Q: What does r2SCAN meta-GGA give for Ca₃PtAu₃ (C2/m)?
A: The nearest neighbours (Pt–Au) is 2.70 Å, the nearest neighbours (Au–Au) is 2.83 Å, the nearest neighbours (Ca–Pt) is 2.93 Å and the nearest neighbours (Ca–Au) is 2.99 Å.

Q: What does r2SCAN meta-GGA give for Ba₂Pt₆AlP (R3̄m)?
A: The permittivity at 633 nm (ε1) is 6.7 and the permittivity at 633 nm (ε2) is 16.

Q: What does r2SCAN meta-GGA give for TmNiAl₄ (Cmcm)?
A: The interband ε2 (0.5 eV) is 59, the interband ε2 (0.75 eV) is 41, the interband ε2 (1 eV) is 34, the interband ε2 (1.25 eV) is 32, the interband ε2 (1.5 eV) is 33 and the interband ε2 (2 eV) is 25.

Task: estimate the r2SCAN meta-GGA result for NbVNi2 (P4/mmm).
Answer: nearest neighbours (V–Ni) 2.55 Å and nearest neighbours (Nb–Nb) 2.63 Å

Q: What does r2SCAN meta-GGA give for ZrCo₄Sn₆ (I4̄2m)?
A: The quadrupole coupling size (Co) is 20.5 MHz and the highest NQR line (Co) is 4.39 MHz.

Task: estimate the r2SCAN meta-GGA result for Hf₆VRh₅ (Pmmn).
Answer: volume 17.5 Å³/atom

Task: estimate the r2SCAN meta-GGA result for LaPd₂P₂ (P4/nmm).
Answer: formation energy -1.07 eV/atom

Task: estimate the r²SCAN+rVV10 shifted to the HSE06 gap result for C₈H₁₈N₁₀S₂ (P1̄).
Answer: calculated onset above band gap 0.01 eV, onset of direct absorption at 10 per μm 3.56 eV, direct absorption at 589 nm 0.00 per μm and efficiency of an ideal solar cell 0.5 μm thick by direct absorption 2.0 %

Q: What does r²SCAN+rVV10 give for La3YP4 (P2/c)?
A: The elastic constant (C11) is 146 GPa, the elastic constant (C12) is 42.1 GPa, the elastic constant (C13) is 54.6 GPa, the elastic constant (C22) is 145 GPa, the elastic constant (C23) is 54.6 GPa and the elastic constant (C33) is 132 GPa.

Task: estimate the r2SCAN meta-GGA result for ScTiCo₄ (F4̄3m).
Answer: interband ε2 (3 eV) 18 and interband ε2 (5 eV) 8.3

Q: What does r2SCAN meta-GGA give for SrBO₂(OH) (P2₁/c)?
A: The quadrupole coupling size (H) is 0.147 MHz, the highest NQR line (H) is 0.115 MHz, the field gradient Vzz (B) is 2.60 ×10²¹ V/m², the field gradient's asymmetry (B) is 0.49, the quadrupole coupling size (B) is 2.55 MHz and the highest NQR line (B) is 1.33 MHz.

Q: What does r2SCAN meta-GGA give for Hf₃Zr₄TiN₈ (R3̄m)?
A: The mean Bader charge (Hf) is 2.13 e, the mean Bader charge (Zr) is 1.92 e, the mean Bader charge (Ti) is 1.76 e and the mean Bader charge (N) is -1.98 e.

Task: estimate the r2SCAN meta-GGA result for Mg₂VRh₃ (P4/mmm).
Answer: volume 14.3 Å³/atom

Task: estimate the r2SCAN meta-GGA result for Zn₄AsNBr₂ (I4̄).
Answer: distance to the next valence band 0.00 eV

Task: estimate the r²SCAN+rVV10 result for Gd₃BiO₄Br₄ (Amm2).
Answer: energy above hull 0.0 meV/atom, cohesive energy 5.47 eV/atom, density 7.20 g/cm³ and formation energy with spin-orbit coupling -2.700 eV/atom

Q: What does r2SCAN meta-GGA give for Sc₃Au₄Zn₂Ga₂ (P3̄m1)?
A: The nearest neighbours (Au–Zn) is 2.54 Å, the nearest neighbours (Au–Ga) is 2.56 Å and the nearest neighbours (Sc–Au) is 2.80 Å.

Task: estimate the r2SCAN meta-GGA result for La₂ScHfPt₂ (Ibam) (remark: metallic, and in good metals electrons carry most of the heat).
Answer: bulk over shear modulus 4.06, longitudinal sound speed 3.41 km/s, transverse sound speed 1.47 km/s, mean sound speed 1.66 km/s, Debye temperature 169 K and minimum lattice thermal conductivity 0.41 W/(m K)

Task: estimate the r2SCAN meta-GGA result for Li₂YScAg₂In₂ (P4̄m2).
Answer: field gradient Vzz (Li) 0.00 ×10²¹ V/m², field gradient Vzz (Y) -0.23 ×10²¹ V/m², field gradient's asymmetry (Y) 0.00, field gradient Vzz (Sc) 0.23 ×10²¹ V/m², field gradient's asymmetry (Sc) 0.00 and quadrupole coupling size (Sc) 1.21 MHz

Task: estimate the r2SCAN meta-GGA result for bismuth(III) fluoride (BiF₃) (Pnma).
Answer: hole mass (along a) 3.5 m_e, hole mass (along c) 3.7 m_e and hole mass (along b) 5.4 m_e

Task: estimate the r2SCAN meta-GGA result for Y₅Pd₄Cu (P4/mmm) (remark: metallic, and in good metals electrons carry most of the heat).
Answer: bulk over shear modulus 2.78, longitudinal sound speed 4.32 km/s, transverse sound speed 2.13 km/s, mean sound speed 2.39 km/s, Debye temperature 257 K and minimum lattice thermal conductivity 0.62 W/(m K)

Task: estimate the r2SCAN meta-GGA result for Yb(IO₃)₃ (P2₁/c).
Answer: electrons per atom (filled shells, Yb 5d) 1.2, band centre from the valence band top (filled shells, Yb 5d) -3.38 eV, electrons per atom (filled shells, Yb 4f) 13, band centre from the valence band top (filled shells, Yb 4f) -1.33 eV, electrons per atom (filled shells, I 5p) 2.2 and band centre from the valence band top (filled shells, I 5p) -4.98 eV

Q: What does r²SCAN+rVV10 give for NaHgUBr₆ (P3̄1c)?
A: The nearest neighbours (U–Br) is 2.72 Å, the nearest neighbours (Na–Br) is 2.95 Å and the nearest neighbours (Hg–Br) is 3.23 Å.

Task: estimate the r2SCAN meta-GGA result for CaGe(BO3)2 (R-3).
Answer: bulk modulus 143 GPa

Q: What does r2SCAN meta-GGA give for Ta₃VMn₄ (P4/mmm)?
A: The mean Bader charge (Ta) is 0.64 e, the mean Bader charge (V) is 0.65 e and the mean Bader charge (Mn) is -0.64 e.